Computed values

gaseous Sn(O2CH)2⁺, doublet, cation of: bis(formato)tin by ωB97X-D3(BJ) → distance from the Sn centre to the nearest ligand O atom 2.103 Å, longest Sn–O distance from the central atom to a ligand 2.167 Å, smallest angle subtended at tin by two bonded oxygen atoms 61 degrees, maximum O-Sn-O angle 145 degrees